Computed values

Compound  Space group  System  Functional  Result
Cu4Co3AlO8  P63/mmc  -  r2SCAN+U  bulk modulus B 196 GPa
K2Na2LiIn5O10  #166  -  r2SCAN  D_calc 5.57 g/cm3; energy relative to competing phases 9 meV per atom; cohesion energy 4.15 eV atom⁻¹
Hg3V2O6  #12  carriers: holes  HSE06 with spin-orbit coupling where it matters, averaged at 300 K, over all directions  ⟨m_h*⟩ (HSE06) 0.62 m_0
NaAlSb4  Pnma  temperature: 600, bands: hse06, carriers: electrons, doping: 19  r2SCAN's bands fitted to HSE06's (with spin-orbit coupling)  input bandgap (HSE06+SOC) 0.52 eV